Calculated properties

The (11-20) surface of MgSnAs2 (R3m) (4.3 Å film) was studied in DFT-PBE, where its mean nearest-neighbour (NN) spacing equals 2.555 Å, its slab thickness d between the centres of the outermost atoms equals 3.005 Å and its minimum interatomic distance equals 2.531 Å.